orthorhombic MgSiN2 (space group Pna21) (+2.25% biaxial strain in the (100) plane, other dimensions held) was studied in r2SCAN, where its total energy per atom referenced to zero strain equals 14.36 meV per atom and its mean in-plane stress σ_∥ (positive = tensile) equals 9.219 GPa. Within PBEsol, alpha-AgGaO₂ (space group No. 166) (+1% strain applied along the [11-20] axis) is found to have a total energy per atom referenced to zero strain of 0.736 meV per atom and an axial stress under uniaxial loading (tensile positive) of 1.962 GPa. Within PET-OMat-S (machine-learned potential), marcasite FeS₂ (-0.75% isotropic strain within the (001) plane) is found to have a total energy per atom referenced to zero strain of 1.710 meV per atom and a mean in-plane stress σ_∥ (positive = tensile) of -2.753 GPa. Within PBEsol, anatase TiO2 (space group I41/amd) (+1% biaxial strain in the (100) plane) is found to have a total energy per atom referenced to zero strain of 1.809 meV per atom and a mean in-plane stress σ_∥ (positive = tensile) of 2.779 GPa. Within PBEsol, AgAlO₂ (space group No. 194) (-1.5% isotropic strain within the (11-20) plane) is found to have a total energy per atom referenced to zero strain of 6.885 meV per atom and a mean in-plane stress σ_∥ (positive = tensile) of -6.888 GPa. Within PBEsol, ordered Cd₀.₅Hg₀.₅S₀.₅Te₀.₅ (space group No. 25) (+0.8% isotropic strain within the (001) plane) is found to have a total energy per atom referenced to zero strain of 0.488 meV per atom and a mean in-plane stress σ_∥ (positive = tensile) of 0.332 GPa. Within r2SCAN, CsRbHCl (space group No. 160) (-0.8% isotropic strain within the (0001) plane) is found to have a total energy per atom referenced to zero strain of 0.259 meV per atom and a mean in-plane stress σ_∥ (positive = tensile) of -0.150 GPa. LaSbS2F2 (space group Pmn21) (+1.5% biaxial strain in the (001) plane) was studied in PBEsol, where its total energy per atom referenced to zero strain equals 2.907 meV per atom and its mean in-plane stress σ_∥ (positive = tensile) equals 1.623 GPa. RbCl₂F (space group No. 123) (+1% strain along [100], no Poisson relaxation) was studied in r2SCAN, where its total energy per atom referenced to zero strain equals 0.259 meV per atom and its axial stress under uniaxial loading (tensile positive) equals 0.305 GPa. Within r2SCAN, stannite Cu₂CdGeTe₄ (-1.6% strain applied along the [001] axis) is found to have a total energy per atom referenced to zero strain of 0.851 meV per atom and an axial stress under uniaxial loading (tensile positive) of -0.585 GPa. CsK4H5 (space group C2/m) (-1% biaxial strain in the (001) plane) was studied in r2SCAN, where its total energy per atom referenced to zero strain equals 0.450 meV per atom and its mean in-plane stress σ_∥ (positive = tensile) equals -0.300 GPa. Sc₃Pd₂Ni (space group No. 123) (-3% strain applied along the [110] axis) was studied in optB88-vdW (remark: doubtful), where its total energy per atom referenced to zero strain equals 5.202 meV per atom.